Calculated properties

Y2Cu2Ag [#127] by r2SCAN meta-GGA -> real part of the dielectric function at 633 nm -8.5, ε″(633 nm) 10
ScAgIn2 [#123] by r2SCAN meta-GGA -> real part of the dielectric function at 633 nm -2.8, ε″(633 nm) 22
BaZnSi [#194] by r2SCAN meta-GGA -> real part of the dielectric function at 633 nm 1.6, ε″(633 nm) 12
CaAl2Ge2 [#164] by r2SCAN meta-GGA -> real part of the dielectric function at 633 nm 22, ε″(633 nm) 7.3
Zr3Au2Al [#123] by r2SCAN meta-GGA -> real part of the dielectric function at 633 nm -6.1, ε″(633 nm) 18
Ce3MnBi5 [#193] by r2SCAN+rVV10 -> real part of the dielectric function at 633 nm 2.9, ε″(633 nm) 22
LaSc4In5 [#123] by r2SCAN meta-GGA -> real part of the dielectric function at 633 nm -2.6, ε″(633 nm) 22
Zr2Pd2Zn3 [C2/m] by r2SCAN meta-GGA -> real part of the dielectric function at 633 nm -4.4, ε″(633 nm) 17
TiNb3Ga2C2 [#156] by r2SCAN meta-GGA -> real part of the dielectric function at 633 nm 5.9, ε″(633 nm) 18
ScZrNiRu [#47] by r2SCAN meta-GGA -> real part of the dielectric function at 633 nm 3.1, ε″(633 nm) 17
Ca2W2N5 [#12] by r2SCAN meta-GGA -> real part of the dielectric function at 633 nm 4.7, ε″(633 nm) 4.8
SrCu4Ga2 [#140] by r2SCAN meta-GGA -> real part of the dielectric function at 633 nm -6.3, ε″(633 nm) 8.4
Au6In5 [Cmmm] by r2SCAN meta-GGA -> real part of the dielectric function at 633 nm -25, ε″(633 nm) 16
Ca2MgCu2 [#15] by r2SCAN meta-GGA -> real part of the dielectric function at 633 nm -14, ε″(633 nm) 7.0
La2CuZn3 [#25] by r2SCAN meta-GGA -> real part of the dielectric function at 633 nm -9.8, ε″(633 nm) 14
MnP-type ZrTe by r2SCAN meta-GGA -> real part of the dielectric function at 633 nm 6.3, ε″(633 nm) 15
La2Y3Ru2 [#12] by r2SCAN meta-GGA -> real part of the dielectric function at 633 nm 1.1, ε″(633 nm) 21
alpha-PdSn2 by r2SCAN meta-GGA -> real part of the dielectric function at 633 nm -2.9, ε″(633 nm) 31
YAg2Zn9 [#166] by r2SCAN meta-GGA -> real part of the dielectric function at 633 nm 1.1, ε″(633 nm) 30
TiNi4Pt3 [#139] by r2SCAN meta-GGA -> real part of the dielectric function at 633 nm -11, ε″(633 nm) 32
Sc6InSn [#123] by r2SCAN meta-GGA -> real part of the dielectric function at 633 nm -2.3, ε″(633 nm) 16
W3Pt2N [#213] by r2SCAN meta-GGA -> real part of the dielectric function at 633 nm 2.3, ε″(633 nm) 35
Nb2CrFe [Fm-3m] by r2SCAN meta-GGA -> real part of the dielectric function at 633 nm -7.6, ε″(633 nm) 44
Mg2Ti5C3 [#166] by r2SCAN meta-GGA -> real part of the dielectric function at 633 nm 3.3, ε″(633 nm) 15